First-principles data

crystal, symmetry, case, theory, remark, result
Hf1 N1, #225, "random vacancies on the N sublattice, c = 12.0/100 per lattice site, or 24% relative to N sites only", r²SCAN on PBEsol geometries, -, approximate Hf share of the projected DOS at the Fermi level 88 %; approximate N share of the projected DOS at the Fermi level 12 %
Ti3Al, P63/mmc, "randomly placed Ti atoms on Al sites, 6.2 per 100 lattice sites, or 25% of the Al sites", r²SCAN on PBEsol geometries, -, approximate Ti share of the projected DOS at the Fermi level 99 %; approximate Al share of the projected DOS at the Fermi level 1 %
amorphous Ru35Si65, -, melt-quenched, r²SCAN on PBEsol geometries, a learned potential made the glass, approximate Ru contribution to the projected density of states at the Fermi level 80 %; approximate Si contribution to the projected density of states at the Fermi level 20 %
CuAl2, I4/mcm, "randomly placed interstitial C atoms, 6.2 per 100 lattice sites", r²SCAN on PBEsol geometries, -, approximate Cu share of the projected DOS at the Fermi level 53 %; approximate Al share of the projected DOS at the Fermi level 40 %; approximate C share of the projected DOS at the Fermi level 7 %
Rh1 Si1, #62, "O atoms dispersed at random in the lattice interstices, 3.0 for every 100 atomic sites of the perfect crystal", r²SCAN on PBEsol geometries, many defects may have changed form on relaxing, approximate Si share of the projected DOS at the Fermi level 11 %; approximate Rh share of the projected DOS at the Fermi level 88 %; approximate O share of the projected DOS at the Fermi level 1 %
Al1 Os1, #221, "Os randomly substituted for Al, c = 6.1/100 per lattice site, or 12% relative to Al sites only", r²SCAN on PBEsol geometries, "run without spin, though such a defect may be magnetic", approximate Al share of the projected DOS at the Fermi level 0.0 %; approximate Os share of the projected DOS at the Fermi level 100 %
Mo, #229, "Al randomly substituted for Mo, 12.0 for every 100 atomic sites of the perfect crystal", r²SCAN on PBEsol geometries, -, approximate Mo share of the projected DOS at the Fermi level 100 %; approximate Al share of the projected DOS at the Fermi level 0.0 %
amorphous NiAl (a-NiAl), -, melt-quench model, r²SCAN on PBEsol geometries, a learned potential made the glass, approximate Ni contribution to the projected density of states at the Fermi level 91 %; approximate Al contribution to the projected density of states at the Fermi level 9 %